First-principles data

Formula, System, Theory, Remark, Result
Ga2O3 with an amorphous structure, "O atom (bonded to 3 Ga; 3.50 Å from the defect) at an O vacancy with one H 3.0 Å away (charge -1; as H on metal; the missing O was bonded to 3 Ga; the metals nearest to the vacant site are Ga at 1.0 Å, Ga at 1.8 Å, Ga at 2.5 Å, Ga at 3.0 Å and Ga at 3.2 Å)", LAK on r2SCAN geometries, such values missed their lab check; a learned potential made the glass; metals trap two of the electrons; includes a lasting rearrangement of the glass, quadrupole coupling C_Q of ¹⁷O 6.04 MHz
amorphous In-Ga-Zn oxide (In:Ga:Zn = 5:1:3), "O atom (bonded to 1 In and 3 Zn; 2.85 Å from the defect) at an O vacancy (charge 0; the missing O was bonded to 2 In and 2 Zn; nearest metals Zn at 1.5 Å, In at 1.9 Å, In at 2.0 Å, Zn at 2.9 Å and Zn at 3.5 Å)", HSE06 on r2SCAN geometries, such values missed their lab check; a learned potential made the glass; the structure isn't a minimum in HSE06, quadrupole coupling C_Q of ¹⁷O 3.20 MHz
amorphous In-Zn oxide (In:Zn = 1:2), "O atom (bonded to 3 In and 1 Zn; 3.78 Å from the defect) at an O vacancy (charge +2; the missing O was bonded to 2 In and 2 Zn; nearest metals Zn at 2.2 Å, In at 2.5 Å, In at 2.6 Å, Zn at 2.7 Å and Zn at 3.1 Å)", HSE06 on r2SCAN geometries, such values missed their lab check; a learned potential made the glass, quadrupole coupling C_Q of ¹⁷O -1.60 MHz
amorphous In-Zn-O with In:Zn = 5:1, "O atom (bonded to 4 In at 2.14 to 2.29 Å), quenched, defect-free, sample ID 4", r²SCAN, such values missed their lab check; a learned potential made the glass, quadrupole coupling C_Q of ¹⁷O 1.80 MHz; field-gradient asymmetry η 0.73
amorphous In-Zn-O with In:Zn = 2:1, "O atom (bonded to 3 In; to 3 In and 1 Zn without the defect; 3.94 Å from the defect) at an O vacancy (charge +2; the missing O was bonded to 3 In and 1 Zn; nearest metals Zn at 2.1 Å, In at 2.4 Å, In at 2.5 Å, In at 3.0 Å and Zn at 3.7 Å)", HSE06 on r2SCAN geometries, such values missed their lab check; a learned potential made the glass; includes a lasting rearrangement of the glass, quadrupole coupling C_Q of ¹⁷O 4.67 MHz
amorphous In-Ga-O with In:Ga = 1:1, "O atom (bonded to 3 Ga; 3.20 Å from the defect) at an O vacancy holding one H (charge -1; as H on metal; the missing O was bonded to 2 In and 1 Ga; nearest metals Ga at 1.5 Å, In at 1.8 Å, In at 2.3 Å, Ga at 3.0 Å and Ga at 3.3 Å)", HSE06 on r2SCAN geometries, "such values missed their lab check; a learned potential made the glass; it may ionize in a larger cell; metals trap two of the electrons, and in HSE06 such forms are almost never as stable as charge +1", quadrupole coupling C_Q of ¹⁷O 5.28 MHz
a-In–Ga–Zn–O with cation ratio In:Ga:Zn = 1:3:6, "O atom (bonded to 2 In and 2 Zn; 2.84 Å from the defect) at an O vacancy (charge 0; the missing O was bonded to 3 In and 1 Zn; nearest metals In at 2.0 Å, Zn at 2.4 Å, In at 2.5 Å, In at 2.5 Å and In at 3.0 Å)", r²SCAN, such values missed their lab check; a learned potential made the glass; it may ionize in a larger cell, quadrupole coupling C_Q of ¹⁷O 3.72 MHz; field-gradient asymmetry η 0.39
amorphous Ga-Zn-O with Ga:Zn = 1:5, "O atom (neighbours Ga at 1.92 Å (which has 3 O), Zn at 1.92 Å (4 O), Zn at 2.11 Å (4 O), Zn at 2.16 Å (5 O); 2.72 Å from the defect) at an O vacancy holding one H (charge -1; as H on metal; the missing O was bonded to 1 Ga and 2 Zn; nearest metals Ga at 1.5 Å, Zn at 1.5 Å, Zn at 1.9 Å, Zn at 3.1 Å and Zn at 3.2 Å)", r²SCAN, "such values missed their lab check; a learned potential made the glass; it may ionize in a larger cell; metals trap two of the electrons, and in HSE06 such forms are almost never as stable as charge +1", quadrupole coupling C_Q of ¹⁷O 2.04 MHz; field-gradient asymmetry η 0.57
amorphous In-Ga-Zn oxide (In:Ga:Zn = 3:2:1), "O atom (bonded to 1 In, 1 Ga and 1 Zn; 2.54 Å from the defect) at an O vacancy holding two H (charge 0; as two H on metals; the missing O was bonded to 2 In, 1 Ga and 1 Zn; nearest metals Zn at 1.7 Å, Ga at 2.0 Å, In at 2.8 Å, In at 2.8 Å and In at 3.2 Å)", LAK on r2SCAN geometries, such values missed their lab check; a learned potential made the glass; includes a lasting rearrangement of the glass, quadrupole coupling C_Q of ¹⁷O 3.27 MHz
amorphous In-Zn oxide (In:Zn = 1:3), "O atom (bonded to 2 In and 2 Zn at 1.96 to 2.20 Å), defect-free, quenched sample 5", HSE06 on r2SCAN geometries, "such values missed their lab check; a learned potential made the glass; the sign means little, as η is near 1", quadrupole coupling C_Q of ¹⁷O 2.52 MHz
amorphous In-Ga oxide (In:Ga = 1:2), "O atom (bonded to 1 In and 2 Ga; 1.65 Å from the defect) at interstitial H (charge +1; as a hydroxyl; nearest metals Ga at 2.3 Å, Ga at 2.5 Å, Ga at 2.6 Å, In at 2.8 Å and In at 2.9 Å)", r²SCAN, "such values missed their lab check; a learned potential made the glass; the sign means little, as η is near 1", quadrupole coupling C_Q of ¹⁷O 3.44 MHz; field-gradient asymmetry η 0.93
amorphous Ga-Zn oxide (Ga:Zn = 2:1), "O atom (bonded to 2 Ga and 1 Zn; 2.77 Å from the defect) at interstitial H (charge -1; as a hydroxyl; nearest metals Zn at 2.3 Å, Ga at 2.4 Å, Zn at 2.9 Å, Ga at 2.9 Å and Ga at 3.1 Å)", LAK on r2SCAN geometries, such values missed their lab check; a learned potential made the glass; metals trap two of the electrons; includes a lasting rearrangement of the glass, quadrupole coupling C_Q of ¹⁷O 4.74 MHz
amorphous In-Ga-O with In:Ga = 3:1, "O atom (bonded to 3 In and 1 Ga; 3.47 Å from the defect) at an O vacancy holding two H (charge +2; as one H on metal and a hydroxyl; the missing O was bonded to 4 In; nearest metals In at 2.2 Å, In at 2.2 Å, In at 2.2 Å, In at 2.7 Å and In at 3.8 Å)", r²SCAN, such values missed their lab check; a learned potential made the glass, quadrupole coupling C_Q of ¹⁷O -1.77 MHz; field-gradient asymmetry η 0.89
a-In–Ga–Zn–O with cation ratio In:Ga:Zn = 5:1:6, "O atom (bonded to 3 In at 2.05 to 2.16 Å), quenched, defect-free, sample ID 5", r²SCAN, such values missed their lab check; a learned potential made the glass, quadrupole coupling C_Q of ¹⁷O 5.62 MHz; field-gradient asymmetry η 0.37
a-In–Ga–Zn–O with cation ratio In:Ga:Zn = 1:4:1, "O atom (bonded to 1 In and 2 Ga; 3.28 Å from the defect) at an O vacancy holding one H (charge -1; as H on metal; the missing O was bonded to 3 Ga; nearest metals Ga at 1.6 Å, Ga at 1.7 Å, Ga at 2.1 Å, Ga at 3.4 Å and Ga at 3.5 Å)", HSE06 on r2SCAN geometries, "such values missed their lab check; a learned potential made the glass; metals trap two of the electrons, and in HSE06 such forms are almost never as stable as charge +1", quadrupole coupling C_Q of ¹⁷O 5.58 MHz
amorphous In-Ga-O with In:Ga = 1:5, "O atom (bonded to 1 In and 2 Ga; to 3 Ga without the defect; 2.73 Å from the defect) at an O vacancy holding one H (charge +1; as H on metal; the missing O was bonded to 1 In and 2 Ga; nearest metals Ga at 1.8 Å, In at 2.3 Å, Ga at 3.0 Å, Ga at 3.6 Å and Ga at 3.7 Å)", LAK on r2SCAN geometries, "such values missed their lab check; a learned potential made the glass; includes a lasting rearrangement of the glass; the sign means little, as η is near 1", quadrupole coupling C_Q of ¹⁷O 5.34 MHz
In2O3 with an amorphous structure, "O atom (bonded to 3 In; to 4 In without the defect; 3.94 Å from the defect) at two interstitial H from a split H2 (charge 0; as one H on metal and a hydroxyl; the metals nearest to either H are In at 1.9 Å, In at 2.1 Å, In at 2.6 Å, In at 2.6 Å and In at 3.1 Å)", HSE06 on r2SCAN geometries, such values missed their lab check; a learned potential made the glass; includes a lasting rearrangement of the glass, quadrupole coupling C_Q of ¹⁷O 5.42 MHz
amorphous In-Ga-Zn oxide (In:Ga:Zn = 1:2:1), "O atom (bonded to 2 In and 1 Ga; 3.29 Å from the defect) at interstitial H (charge -1; as H on metal; nearest metals Ga at 1.7 Å, In at 2.1 Å, Zn at 3.5 Å, Ga at 3.6 Å and Ga at 3.8 Å)", LAK on r2SCAN geometries, such values missed their lab check; a learned potential made the glass; usually not the lowest form at this charge; includes a lasting rearrangement of the glass, quadrupole coupling C_Q of ¹⁷O 4.74 MHz
a-In–Ga–Zn–O with cation ratio In:Ga:Zn = 10:1:1, "O atom (bonded to 2 In and 1 Ga at 1.91 to 2.25 Å), quenched, defect-free, sample ID 6", HSE06 on r2SCAN geometries, such values missed their lab check; a learned potential made the glass, quadrupole coupling C_Q of ¹⁷O 5.03 MHz
amorphous Ga-Zn-O with Ga:Zn = 1:2, "O atom (bonded to 1 Ga and 2 Zn; to 1 Ga and 3 Zn without the defect; 2.66 Å from the defect) at an O vacancy (charge +2; the missing O was bonded to 4 Zn; nearest metals Zn at 2.4 Å, Zn at 2.5 Å, Zn at 2.7 Å, Zn at 2.8 Å and Zn at 3.2 Å)", HSE06 on r2SCAN geometries, such values missed their lab check; a learned potential made the glass, quadrupole coupling C_Q of ¹⁷O 5.68 MHz
"InGaZnO4 (amorphous, quench rate = 3 K/ps)", "O atom (bonded to 2 In and 1 Ga; 3.10 Å from the defect) at an O vacancy holding one H (charge -1; as H on metal; the missing O was bonded to 2 In and 2 Zn; nearest metals In at 1.7 Å, Zn at 1.9 Å, In at 2.1 Å, Zn at 2.4 Å and Ga at 3.4 Å)", HSE06 on r2SCAN geometries, "such values missed their lab check; a learned potential made the glass; it may ionize in a larger cell; metals trap two of the electrons, and in HSE06 such forms are almost never as stable as charge +1", quadrupole coupling C_Q of ¹⁷O 5.41 MHz
amorphous Ga-Zn-O with Ga:Zn = 5:1, "O atom (bonded to 2 Ga and 1 Zn; 2.52 Å from the defect) at an O vacancy with one H 2.4 Å away (charge -1; as H on metal; the missing O was bonded to 3 Ga; the metals nearest to the vacant site are Ga at 1.5 Å, Ga at 1.7 Å, Ga at 2.1 Å, Ga at 3.1 Å and Zn at 3.4 Å)", r²SCAN, such values missed their lab check; a learned potential made the glass; metals trap two of the electrons, quadrupole coupling C_Q of ¹⁷O 5.37 MHz; field-gradient asymmetry η 0.73
a-In–Ga–Zn–O with cation ratio In:Ga:Zn = 4:1:1, "O atom (bonded to 2 In and 2 Ga; 3.20 Å from the defect) at an O vacancy holding two H (charge +2; as one H on metal and a hydroxyl; the missing O was bonded to 4 In; nearest metals In at 2.1 Å, In at 2.3 Å, In at 2.5 Å, In at 2.6 Å and Ga at 3.3 Å)", HSE06 on r2SCAN geometries, such values missed their lab check; a learned potential made the glass, quadrupole coupling C_Q of ¹⁷O 4.86 MHz
a-In–Ga–Zn–O with cation ratio In:Ga:Zn = 1:1:4, "O atom (bonded to 2 In, 1 Ga and 1 Zn; 2.96 Å from the defect) at an O vacancy holding two H (charge +2; as one H on metal and a hydroxyl; the missing O was bonded to 2 In and 2 Zn; nearest metals In at 1.9 Å, Zn at 2.1 Å, Zn at 2.2 Å, Ga at 3.1 Å and In at 3.2 Å)", HSE06 on r2SCAN geometries, such values missed their lab check; a learned potential made the glass, quadrupole coupling C_Q of ¹⁷O -2.42 MHz